Q: What does r2SCAN+rVV10 give for regular Zn-O bond near the a-HfO$_{2}$/a-InGaZnO$_{4}$ interface (0.4 Å into the amorphous HfO2 from interface 1, total charge 0, reaction: Zn-O + H2 → Zn-H + H-O) (remark: one path at one site in one model; the products have a lower arrangement; not checked against measurements)?
A: The energy of the final state with respect to the neutral site plus free H$_{2}$ is 1.72 eV.

Task: estimate the r²SCAN result for an O vacancy near the interface of amorphous Al2O3 on amorphous In3GaZn2O8 (2.1 Å into the amorphous Al2O3 from interface 2, total charge 0, reaction: the O vacancy + H2 → 2 H on its cations) (remark: one path at one site in one model; may include a change elsewhere in the stack; not checked against measurements).
Answer: energy of the final state with respect to the neutral site plus free H$_{2}$ -0.49 eV